First-principles data

Crystal	System	Theory	Remark	Result
oxygen vacancy complexed with SH in the vicinity of the SiO2/InGaZnO4 interface (both amorphous, model 2)	d_int = 1.2 Å (in a-InGaZnO4, from interface #1)	r2SCAN meta-GGA	one site in one model; the passivant doesn't stay bonded at the defect; includes a wider rearrangement of the stack; not checked against measurements	binding energy (positive if bound) relative to a free SH radical (charge +1 before and after) 4.60 eV
O vacancy with added SH near the a-Al2O3/a-InGaZnO4 interface	d_int = 0.6 Å (in a-Al2O3, from interface #1)	r2SCAN meta-GGA	one site in one model; a lower structure may be missing; the passivant doesn't stay bonded at the defect; not checked against measurements	binding energy (positive if bound) relative to a free SH radical (charge +2 before and after) -0.56 eV; binding energy (positive if bound) relative to a free SH radical (Fermi level at mid-gap of amorphous InGaZnO4) 0.34 eV
Si4O5N2 on Si(001)	Si dangling bond (backed by three Si, a model of the Pb1 centre) with added SH near the interface, 1.1 Å from interface 2 on the Si side	HSE06 hybrid DFT	one site in one model; the site was built around H, so may be tight; a lower structure may be missing; not checked against measurements	binding energy (positive if bound) relative to a free SH radical (charge +1 before and after) 1.07 eV; binding energy (positive if bound) relative to a free SH radical (charge 0 before and after) 1.43 eV; binding energy (positive if bound) relative to a free SH radical (Fermi level at the VBM of Si) 1.30 eV; binding energy (positive if bound) relative to a free SH radical (Fermi level at mid-gap of Si) 1.43 eV; binding energy (positive if bound) relative to a free SH radical (Fermi level at the CBM of Si) 1.43 eV
Si dangling bond (backed by two Ge and one Si) with added SH near the interface of HfO2/SiO2 on Si0.75Ge0.25(001) strained to Si	Si0.75Ge0.25 side of interface 4, the lower (001) face of Si0.75Ge0.25 against SiO2, 0.6 Å in	HSE06 hybrid DFT	one site in one model; the site was built around H, so may be tight; a lower structure may be missing; not checked against measurements	binding energy (positive if bound) relative to a free SH radical (charge 0 before and after) 2.14 eV; binding energy (positive if bound) relative to a free SH radical (Fermi level at the VBM of Si0.75Ge0.25) 2.14 eV; binding energy (positive if bound) relative to a free SH radical (Fermi level at mid-gap of Si0.75Ge0.25) 2.14 eV; binding energy (positive if bound) relative to a free SH radical (Fermi level at the CBM of Si0.75Ge0.25) 1.72 eV
O vacancy with added SH near the a-HfO2/a-In2O3 interface	d_int = 0.6 Å (in a-In2O3, from interface #1)	r2SCAN meta-GGA	one site in one model; a lower structure may be missing; the passivant doesn't stay bonded at the defect; includes a wider rearrangement of the stack; not checked against measurements	binding energy (positive if bound) relative to a free SH radical (Fermi level at the VBM of amorphous In2O3) 3.27 eV; binding energy (positive if bound) relative to a free SH radical (Fermi level at mid-gap of amorphous In2O3) 2.71 eV